Crystal & Space group & System & Functional & Remark & Result \\
\hline
tetragonal ZnSnO3 & P4/mbm, #127 & - & r2SCAN & - & heat of formation -1.41 eV/atom \\
Cu2Ag & I4/mmm & - & TM & doubtful: it includes the strain energy of another functional's geometry & heat of formation 0.09 eV/atom \\
rhombohedral CdHg2Zn2S5 & R3m, #160 & - & r2SCAN & - & orientationally averaged effective hole mass (harmonic average) 0.303 m0 \\
NaLaTi2O6 & P4/mmm & +1.6% uniaxial strain along [110] & PBEsol & - & ΔE vs. the undeformed cell 2.323 meV atom⁻¹; uniaxial stress σ (positive in tension) 4.067 GPa \\
hexagonal LiBi & P6_3/mmc, #194 & - & LDA & - & heat of formation -0.24 eV/atom \\
CdNiO2 & Pmmm & - & HSE06 & - & atomic volume 11.3 Å³ per atom \\
tetragonal Ba2AgSbO6 & I4/m, #87 & uniaxial strain ε = -1.2% along [001] & PBEsol & - & electron effective mass m* 1.99 m0 \\
In5AlP2As4 & P4mm & -2% uniaxial strain along [110] & r2SCAN & - & electronic density of states near the Fermi level (within about 0.4 eV) 0.406 states/eV per atom \\
tetragonal Fe5Pb & P4/mmm, #123 & - & r2SCAN & - & heat of formation 0.26 eV/atom \\
trigonal Co8NiAg & P3m1, #156 & - & PBEsol & - & a 2.509 Å; c-axis lattice parameter 20.27 Å; crystallographic density Dx 9.584 g cm⁻³; average nearest-neighbor distance 2.419 Å; minimum first-shell distance around Ni 2.451 Å; maximum first-shell bond length around nickel 2.509 Å \\
tetragonal Nb5S2 & I4/mmm, #139 & - & rev-vdW-DF2 & - & atomic volume 16.9 Å³ per atom \\
tetragonal Tl4CdHgSi2Te8 & P-42m, #111 & - & r2SCAN & - & strong-absorption edge at α = 10 × 10⁴ cm⁻¹ 1.716 eV; reflectance R at λ = 589 nm 35.94 %; 589 nm refractive index 3.869; 193 nm refractive index 1.332; k (193 nm) 2.203 \\